First-principles data

| Compound | Symmetry | Case | Theory | Remark | Result |
|---|---|---|---|---|---|
| Ni₂SrKH₆ | No. 225 | - | r2SCAN | - | maximum atomic magnetic moment μ_max 0.76 μ_B; saturation magnetisation μ_0M_s 0.00 T; spin polarization ratio at the Fermi energy (absolute value) 0.00 %; energy of the lowest non-ferromagnetic order relative to the ferromagnetic state -73 meV per magnetic atom |
| ScGdN₂ | No. 166 | - | r2SCAN | - | formation energy from the elements -1.90 eV per atom |
| Rb2Hg6S7 | P42nm | - | r2SCAN+rVV10 | - | bulk modulus K 38 GPa |
| Cd₂CeBa₂As₄ | No. 166 | temperature: 600, bands: hse06, carriers: holes, doping: 19 | strained cells' stresses (r2SCAN) | - | longitudinal elastic modulus (AMSET input) 93 GPa |
| VO2F | Pbam | - | r2SCAN+U | without LO-TO splitting | highest-frequency Γ mode without LO–TO splitting 1123 cm⁻¹ |
| VNiTeBr₂ | No. 164 | wavelength: 555, thickness: 200 | r2SCAN | - | smallest principal plasma frequency ħω_p 0.03 eV; principal plasma energy ratio ħω_p,mid/ħω_p,max 0.98; reflectance at 555 nm 17 %; −ε′/ε″ (555 nm) 0.00; lightness in CIE L*a*b* colour space 48; a* value 10 |
| AlGa₃N₄ | No. 31 | temperature: 300 | r2SCAN | - | c-axis lattice thermal conductivity at 300 K from the Boltzmann transport equation with r2SCAN 134.01 W/(m·K) |
| Hg₂Ge₂O₇ | No. 227 | - | r2SCAN+rVV10 | - | a-axis plasma frequency 1.06 eV; plasma energy along the b direction 1.06 eV; intraband plasma frequency for c-axis polarisation 1.06 eV; ωp (maximum over directions) 1.06 eV |
| HgSe₂ | No. 15 | - | r2SCAN+rVV10 | - | volume per atom 27.5 Å³/atom |
| InBa₂HO₃ | No. 129 | - | HSE06 | - | magnetic moment 0.00 μB/atom |
| TlPb2BiSe4 | R-3m | - | HSE06 with spin-orbit coupling | - | bandgap calculated using HSE06 with SOC 0.15 eV; HSE06 topologically non-trivial gap 0.15 eV |
| LiBa3GaP2H2S | Pmm2 | - | r2SCAN | - | formation energy from the elements -1.12 eV per atom |